First-principles data

compound	symmetry	observed	functional	a-axis lattice constant [Å]	c-axis length [Å]	volumetric mass density [g cm⁻³]	average nearest-neighbor distance [Å]
D022 titanium trialuminide	I4/mmm	a = 3.848, c = 8.596 Å, density = 3.35 g/cm³	GGA-PBEsol	3.818	8.547	3.434	2.700